crystal & symmetry & case & experiment & method & remark & result \\
\hline
trigonal Al₂B₃GaP₆ & P3m1, trigonal & - & - & PBEsol & doubtful: the gap is so narrow that the bands may be inverted & directional harmonic mean hole mass ⟨1/mh*⟩⁻¹ 0.370 m₀ \\
2H-CuGaO2 & P63/mmc & -0.5% biaxial strain in the (0001) plane & unstrained CuGaO2 (phase not stated): optical gap 3.6 eV (direct absorption edge, at F and L points) & HSE06+D3(BJ) & - & calculated band gap 2.25 eV \\
MgAgAs-type AuHoSn & - & under biaxial strain of +3% in the (001) plane, other dimensions fixed & - & MACE-MPA-0 (machine-learned potential) & - & ΔE vs. the undeformed cell 26.57 meV per atom; average in-plane normal stress (+ tensile, − compressive) 5.349 GPa \\
HfZrCrN3 & Imm2 & at 4 GPa & - & PBEsol & doubtful & D(E) averaged from about 0.2 eV below to about 0.2 eV above EF 0.416 states/eV per atom \\